DFT results

compound & symmetry & method & result \\
\hline
URhSn & P-62m & r2SCAN meta-GGA & density 11.90 g/cm³; energy above competing phases -91 meV/atom; cohesive energy 5.37 eV/atom; states at Fermi level 0.83 per eV per atom \\
WZnSrBaO$_{6}$ & F$\bar{4}$3m, No. 216 & r2SCAN meta-GGA & density 7.29 g/cm³; energy above competing phases 13 meV/atom; cohesive energy 5.73 eV/atom \\